{"formula": "SrB2PtO6", "sg": "R-3", "xc": "DFT (PBEsol)", "elastic tensor component C13 [GPa]": 92.98, "elastic tensor component C33 [GPa]": 133.2, "elastic tensor component C44 [GPa]": 43.67, "VRH Poisson's ratio": 0.336, "polycrystalline longitudinal sound velocity [km s⁻¹]": 5.699, "speed of sound (shear waves, polycrystal) [km s⁻¹]": 2.831}
{"formula": "BaBiSbO6", "sg": "P312", "case": "lattice fixed to that of BaBiAsO6", "xc": "DFT (PBEsol)", "elastic tensor component C13 [GPa]": 79.53, "elastic tensor component C33 [GPa]": 122.3, "elastic tensor component C44 [GPa]": 41.59, "VRH Poisson's ratio": 0.361, "polycrystalline longitudinal sound velocity [km s⁻¹]": 4.936, "speed of sound (shear waves, polycrystal) [km s⁻¹]": 2.299}
{"formula": "SrZrTeO6", "sg": "P312", "xc": "DFT (r2SCAN)", "elastic tensor component C13 [GPa]": 52.48, "elastic tensor component C33 [GPa]": 95.25, "elastic tensor component C44 [GPa]": 40.00, "VRH Poisson's ratio": 0.298, "polycrystalline longitudinal sound velocity [km s⁻¹]": 5.581, "speed of sound (shear waves, polycrystal) [km s⁻¹]": 2.991}
{"formula": "Pb2CdSnSe4", "sg": "R-3m", "xc": "DFT (r2SCAN)", "elastic tensor component C13 [GPa]": 42.52, "elastic tensor component C33 [GPa]": 82.02, "elastic tensor component C44 [GPa]": 29.54, "VRH Poisson's ratio": 0.314, "polycrystalline longitudinal sound velocity [km s⁻¹]": 3.460, "speed of sound (shear waves, polycrystal) [km s⁻¹]": 1.803}
{"formula": "LaZnSi", "sg": "P-6m2", "xc": "DFT (PBEsol)", "elastic tensor component C13 [GPa]": 45.25, "elastic tensor component C33 [GPa]": 121.4, "elastic tensor component C44 [GPa]": 64.51, "VRH Poisson's ratio": 0.200, "polycrystalline longitudinal sound velocity [km s⁻¹]": 5.247, "speed of sound (shear waves, polycrystal) [km s⁻¹]": 3.212}
{"formula": "AuAlSiSe4", "sg": "I-4", "xc": "DFT (r2SCAN)", "elastic tensor component C13 [GPa]": 35.23, "elastic tensor component C33 [GPa]": 65.67, "elastic tensor component C44 [GPa]": 27.08, "VRH Poisson's ratio": 0.279, "polycrystalline longitudinal sound velocity [km s⁻¹]": 3.619, "speed of sound (shear waves, polycrystal) [km s⁻¹]": 2.004}
{"formula": "SrScS2", "sg": "R-3m", "xc": "DFT (PBEsol)", "elastic tensor component C13 [GPa]": 54.90, "elastic tensor component C33 [GPa]": 136.2, "elastic tensor component C44 [GPa]": 68.61, "VRH Poisson's ratio": 0.233, "polycrystalline longitudinal sound velocity [km s⁻¹]": 6.111, "speed of sound (shear waves, polycrystal) [km s⁻¹]": 3.605}
{"formula": "Fe2PtB2", "sg": "P4/mbm", "xc": "DFT-LDA", "elastic tensor component C13 [GPa]": 244.8, "elastic tensor component C33 [GPa]": 333.5, "elastic tensor component C44 [GPa]": 154.6, "maximum local spin moment [μB]": 1.518, "spin-orbit-induced magnetic anisotropy energy (positive for an easy axis) [meV atom⁻¹]": -0.158, "E_MCA/V (easy axis positive) [MJ/m³]": -2.729}
{"formula": "BaYSe2Cl", "sg": "P4/mmm", "xc": "DFT-LDA", "elastic tensor component C13 [GPa]": 15.10, "elastic tensor component C33 [GPa]": 134.9, "elastic tensor component C44 [GPa]": 12.92, "VRH Poisson's ratio": 0.295, "polycrystalline longitudinal sound velocity [km s⁻¹]": 4.323, "speed of sound (shear waves, polycrystal) [km s⁻¹]": 2.330}
{"formula": "Co2MnPd", "sg": "P4/nmm", "xc": "DFT-LDA", "elastic tensor component C13 [GPa]": 213.5, "elastic tensor component C33 [GPa]": 291.6, "elastic tensor component C44 [GPa]": 139.9, "maximum local spin moment [μB]": 2.028, "orbital magnetic moment μL of the most magnetic species [μB]": 0.015, "VRH Poisson's ratio": 0.335}
{"formula": "Mg2TeCl2", "sg": "P-3m1", "xc": "r²SCAN+D3(BJ)", "elastic tensor component C13 [GPa]": 13.71, "elastic tensor component C33 [GPa]": 34.72, "elastic tensor component C44 [GPa]": 11.96, "VRH Poisson's ratio": 0.245, "polycrystalline longitudinal sound velocity [km s⁻¹]": 4.007, "speed of sound (shear waves, polycrystal) [km s⁻¹]": 2.329}
{"formula": "Sc2ZrIn", "sg": "P4/mmm", "xc": "DFT (PBEsol)", "elastic tensor component C13 [GPa]": 67.40, "elastic tensor component C33 [GPa]": 95.43, "elastic tensor component C44 [GPa]": 75.71, "VRH Poisson's ratio": 0.260, "polycrystalline longitudinal sound velocity [km s⁻¹]": 4.963, "speed of sound (shear waves, polycrystal) [km s⁻¹]": 2.826}
{"formula": "vanadium digermanide", "sg": "I4/mmm", "xc": "DFT (PBEsol)", "elastic tensor component C13 [GPa]": 78.37, "elastic tensor component C33 [GPa]": 293.2, "elastic tensor component C44 [GPa]": 152.1, "VRH Poisson's ratio": 0.192, "polycrystalline longitudinal sound velocity [km s⁻¹]": 6.274, "speed of sound (shear waves, polycrystal) [km s⁻¹]": 3.872}
{"formula": "Cr3GaC2", "sg": "P6_3/mmc", "xc": "DFT (PBEsol)", "elastic tensor component C13 [GPa]": 146.3, "elastic tensor component C33 [GPa]": 368.0, "elastic tensor component C44 [GPa]": 119.2, "maximum local spin moment [μB]": 0.663, "VRH Poisson's ratio": 0.266, "polycrystalline longitudinal sound velocity [km s⁻¹]": 7.169}
{"formula": "Cr2Ir2Co2GaSi", "sg": "P-4m2", "xc": "DFT-LDA", "elastic tensor component C13 [GPa]": 250.8, "elastic tensor component C33 [GPa]": 287.9, "elastic tensor component C44 [GPa]": 140.6, "maximum local spin moment [μB]": 2.308, "orbital magnetic moment μL of the most magnetic species [μB]": 0.049, "VRH Poisson's ratio": 0.379}
{"formula": "Mg2Zn2SeTe3", "sg": "P-4m2", "xc": "DFT (PBEsol)", "elastic tensor component C13 [GPa]": 37.94, "elastic tensor component C33 [GPa]": 62.97, "elastic tensor component C44 [GPa]": 18.83, "median photon energy of the optical transitions [eV]": 4.730, "VRH Poisson's ratio": 0.341, "polycrystalline longitudinal sound velocity [km s⁻¹]": 3.807}
{"formula": "tantalum(IV) selenide", "sg": "R3m", "case": "P = 6 GPa", "xc": "vdW-DF-C09", "elastic tensor component C13 [GPa]": 42.08, "elastic tensor component C33 [GPa]": 156.8, "elastic tensor component C44 [GPa]": 32.48, "VRH Poisson's ratio": 0.278}
{"formula": "YFe2Al2", "sg": "I4/mmm", "xc": "DFT (r2SCAN)", "elastic tensor component C13 [GPa]": 70.35, "elastic tensor component C33 [GPa]": 145.9, "elastic tensor component C44 [GPa]": 56.10, "maximum local spin moment [μB]": 2.105, "VRH Poisson's ratio": 0.297, "polycrystalline longitudinal sound velocity [km s⁻¹]": 5.388}
{"formula": "CaZnGe2O6", "sg": "R-3", "xc": "hybrid DFT (HSE06)", "elastic tensor component C13 [GPa]": 37.00, "elastic tensor component C33 [GPa]": 183.4, "elastic tensor component C44 [GPa]": 31.49, "VRH Poisson's ratio": 0.283, "polycrystalline longitudinal sound velocity [km s⁻¹]": 6.643, "speed of sound (shear waves, polycrystal) [km s⁻¹]": 3.653}
{"formula": "Rh5Co", "sg": "P-3m1", "xc": "rVV10", "elastic tensor component C13 [GPa]": 118.3, "elastic tensor component C33 [GPa]": 446.3, "elastic tensor component C44 [GPa]": 114.0, "maximum local spin moment [μB]": 1.797, "orbital magnetic moment μL of the most magnetic species [μB]": 0.110, "VRH Poisson's ratio": 0.259}
{"formula": "SrLa2Se2F4", "sg": "I4/mmm", "xc": "DFT (PBEsol)", "elastic tensor component C13 [GPa]": 61.75, "elastic tensor component C33 [GPa]": 124.9, "elastic tensor component C44 [GPa]": 44.47, "VRH Poisson's ratio": 0.282, "polycrystalline longitudinal sound velocity [km s⁻¹]": 4.929, "speed of sound (shear waves, polycrystal) [km s⁻¹]": 2.715}
{"formula": "PbSbAsO6", "sg": "P312", "case": "lattice fixed to that of BaSbAsO6", "xc": "DFT (r2SCAN)", "elastic tensor component C13 [GPa]": 30.23, "elastic tensor component C33 [GPa]": 103.7, "elastic tensor component C44 [GPa]": 23.02, "VRH Poisson's ratio": 0.293, "polycrystalline longitudinal sound velocity [km s⁻¹]": 4.736, "speed of sound (shear waves, polycrystal) [km s⁻¹]": 2.562}
{"formula": "HfRuGe", "sg": "P-6m2", "case": "on the lattice of NbRuGe", "xc": "DFT (PBEsol)", "elastic tensor component C13 [GPa]": 159.5, "elastic tensor component C33 [GPa]": 349.8, "elastic tensor component C44 [GPa]": 43.26, "VRH Poisson's ratio": 0.376, "polycrystalline longitudinal sound velocity [km s⁻¹]": 5.144, "speed of sound (shear waves, polycrystal) [km s⁻¹]": 2.293}
{"formula": "CdCr2VO6", "sg": "R3", "xc": "DFT (PBEsol)", "elastic tensor component C13 [GPa]": 148.1, "elastic tensor component C33 [GPa]": 249.4, "elastic tensor component C44 [GPa]": 77.48, "maximum local spin moment [μB]": 2.507, "VRH Poisson's ratio": 0.338, "polycrystalline longitudinal sound velocity [km s⁻¹]": 7.165}
{"formula": "LiNaAl2Se4", "sg": "I-42m", "case": "lattice fixed to that of LiAgAl2Se4", "xc": "DFT (r2SCAN)", "elastic tensor component C13 [GPa]": 38.59, "elastic tensor component C33 [GPa]": 65.08, "elastic tensor component C44 [GPa]": 5.54, "VRH Poisson's ratio": 0.397, "polycrystalline longitudinal sound velocity [km s⁻¹]": 4.312, "speed of sound (shear waves, polycrystal) [km s⁻¹]": 1.781}
{"formula": "Al6P2AsSb3", "sg": "P3m1", "xc": "DFT (r2SCAN)", "elastic tensor component C13 [GPa]": 31.97, "elastic tensor component C33 [GPa]": 146.8, "elastic tensor component C44 [GPa]": 30.52, "VRH Poisson's ratio": 0.261, "empirically estimated Vickers hardness [GPa]": 5.736, "polycrystalline longitudinal sound velocity [km s⁻¹]": 5.679}
{"formula": "Ca2CN2H2", "sg": "P-3m1", "xc": "rev-vdW-DF2", "elastic tensor component C13 [GPa]": 39.19, "elastic tensor component C33 [GPa]": 131.8, "elastic tensor component C44 [GPa]": 5.23, "VRH Poisson's ratio": 0.373, "polycrystalline longitudinal sound velocity [km s⁻¹]": 6.190, "speed of sound (shear waves, polycrystal) [km s⁻¹]": 2.782}
{"formula": "Sc2TiIn", "sg": "P4/mmm", "case": "lattice fixed to that of Sc2ZrIn", "xc": "DFT (PBEsol)", "elastic tensor component C13 [GPa]": 53.85, "elastic tensor component C33 [GPa]": 72.97, "elastic tensor component C44 [GPa]": 66.55, "VRH Poisson's ratio": 0.254, "polycrystalline longitudinal sound velocity [km s⁻¹]": 4.768, "speed of sound (shear waves, polycrystal) [km s⁻¹]": 2.739}
{"formula": "MgZn3SeTe3", "sg": "P3m1", "xc": "DFT (PBEsol)", "elastic tensor component C13 [GPa]": 29.50, "elastic tensor component C33 [GPa]": 94.80, "elastic tensor component C44 [GPa]": 14.41, "VRH Poisson's ratio": 0.325, "polycrystalline longitudinal sound velocity [km s⁻¹]": 3.796, "speed of sound (shear waves, polycrystal) [km s⁻¹]": 1.934}
{"formula": "LaTiP2", "sg": "R-3m", "xc": "DFT (PBEsol)", "elastic tensor component C13 [GPa]": 83.41, "elastic tensor component C33 [GPa]": 175.1, "elastic tensor component C44 [GPa]": 87.29, "VRH Poisson's ratio": 0.267, "polycrystalline longitudinal sound velocity [km s⁻¹]": 5.947, "speed of sound (shear waves, polycrystal) [km s⁻¹]": 3.353}
{"formula": "Au3NbS3Se", "sg": "R3m", "xc": "DFT (r2SCAN)", "elastic tensor component C13 [GPa]": 28.36, "elastic tensor component C33 [GPa]": 54.67, "elastic tensor component C44 [GPa]": 25.05, "VRH Poisson's ratio": 0.281, "polycrystalline longitudinal sound velocity [km s⁻¹]": 3.049, "speed of sound (shear waves, polycrystal) [km s⁻¹]": 1.682}
{"formula": "palladium monoselenide", "sg": "R-3m", "case": "lattice fixed to that of PtSe", "xc": "rVV10", "elastic tensor component C13 [GPa]": 38.46, "elastic tensor component C33 [GPa]": 60.38, "elastic tensor component C44 [GPa]": 13.19, "VRH Poisson's ratio": 0.374}